First-principles data

We ran SCAN on tetragonal TiSiC2 in P-4m2 (+1.6% uniaxial strain along [100]) and found that its computed energy gap is 0.89 eV. When rhombohedral VMoC2 in R3m is calculated with HSE06, the mean density of states in a window of roughly ±0.2 eV centred on EF is 0.372 states/eV per atom, the avg. Fermi velocity vF is 4.677 10⁵ m/s, the GH is 230.4 GPa, the aggregate Young's modulus Y (VRH) is 570.6 GPa, the elastic stiffness constant C11 is 656.8 GPa and the elastic stiffness constant C12 is 169.6 GPa. We ran HSE06 on Ir4P4Te3S in R3 (-3% biaxial strain in the (0001) plane) and found that its computed lowest direct band-gap energy E_dir is 2.200 eV, its energy relative to the unstrained structure is 33.89 meV per atom and its mean in-plane normal stress in the tension-positive convention is -10.83 GPa. When cubic BaSr2Mg in Fm-3m is calculated with PET-OMat-S (machine-learned potential), the polycrystalline longitudinal elastic wave velocity vl is 3.080 km/s, the polycrystalline shear wave velocity is 1.948 km/s and the elastic Debye temperature θD is 180.8 K. We ran PBEsol on tetragonal HfAuCu in P4/nmm (on the lattice of HfPdCu) and found that its mean density of states in a window of roughly ±0.2 eV centred on EF is 0.448 states/eV per atom, its direction-averaged ωp is 2.941 eV, its intraband plasma frequency ωp (E ∥ ab) is 3.335 eV, its intraband plasma energy for polarisation parallel to the c axis is 1.924 eV, its directionally averaged resistivity–mean free path product is 22.84 10⁻¹⁶ Ω m² and its in-plane ρλ product is 17.94 10⁻¹⁶ Ω m². When cubic OsPdAs in F-43m is calculated with PBEsol, the lowest zone-center optical phonon frequency (negative if imaginary) is 192.7 cm⁻¹. When BaSi2 in P4332 (-2% biaxial strain in the (111) plane) is calculated with r2SCAN, the lowest zone-center optical phonon frequency (negative if imaginary) is 60.30 cm⁻¹. We ran HSEsol on BaLaTe2 in C2/m and found that its computed energy gap is 0.00 eV.